Pd₆CuAu (space group P2/m, No. 10)
functional: r2SCAN
avg. NN distance at the Pd site (12 neighbors): 2.766 Å

PdFe (space group C2/m, No. 12)
functional: PBEsol
avg. NN distance at the Pd site (12 neighbors): 2.682 Å

PdCo₆ (space group C2/m, No. 12)
functional: PBEsol
avg. NN distance at the Pd site (12 neighbors): 2.563 Å

CoPd₃In₂ (space group Cm, No. 8)
functional: PBEsol
avg. NN distance at the Pd site (12 neighbors): 2.825 Å

Pd₃Co₄Ru (space group Cm, No. 8)
functional: PBEsol
avg. NN distance at the Pd site (12 neighbors): 2.623 Å

PdNi2 (space group C2/m)
functional: PBEsol
avg. NN distance at the Pd site (12 neighbors): 2.591 Å

Cu₄PdSn (space group C2, No. 5)
functional: r2SCAN
avg. NN distance at the Pd site (12 neighbors): 2.688 Å

CoInPd4 (space group Pm)
functional: PBEsol
avg. NN distance at the Pd site (12 neighbors): 2.757 Å

Pd₂Pt₂Ni₇ (space group C2/m, No. 12)
functional: PBEsol
avg. NN distance at the Pd site (12 neighbors): 2.592 Å

Pd₆Pt (space group C2/m, No. 12)
functional: r2SCAN
avg. NN distance at the Pd site (12 neighbors): 2.766 Å

FeCo3Pd (space group P21/m)
functional: r2SCAN
avg. NN distance at the Pd site (12 neighbors): 2.623 Å

CoFe₈Pd₃ (space group P2/m, No. 10)
functional: PBEsol
avg. NN distance at the Pd site (12 neighbors): 2.588 Å

Fe₂Pt₃Pd₇ (space group C2/m, No. 12)
functional: r2SCAN
avg. NN distance at the Pd site (12 neighbors): 2.749 Å